First-principles data

hafnium platinum silicide (HfPtSi) in Pnma, (010)-oriented surface, slab thickness = 3.9 Å by GGA-PBEsol → surface energy 2.30 J/m2
Zr3Al in Pm-3m, (111) surface, 10.1 Å film by BLYP (remark: doubtful: it includes the strain energy of another functional's geometry) → surface energy 1.39 J/m2
orthorhombic chromium monoboride(001) surface, slab thickness = 7.2 Å by rev-vdW-DF2 (remark: doubtful: it includes the strain energy of another functional's geometry) → surface energy 4.30 J/m2
B2NP(11-20) surface in R3m, slab thickness = 4.3 Å by GGA-PBE (remark: doubtful: it includes the strain energy of another functional's geometry) → surface energy 0.93 J/m2
cuprite dicopper oxide(111) surface, slab thickness = 5.0 Å by MACE-MPA-0 (machine-learned potential) → surface energy 0.76 J/m2
TiNbSi4 in F222, (110) surface, 6.2 Å film by GGA-PBE (remark: doubtful: it includes the strain energy of another functional's geometry) → surface energy 2.50 J/m2
lanthanum palladium antimonide (LaPd2Sb2) in P4/nmm, (100)-oriented surface, slab thickness = 6.9 Å by PET-OMat-S (machine-learned potential) → surface energy 0.72 J/m2
orthorhombic barium dichloride(010) surface in Pnma, slab thickness = 7.1 Å by PET-OMAD-S (machine-learned potential) → surface energy 0.31 J/m2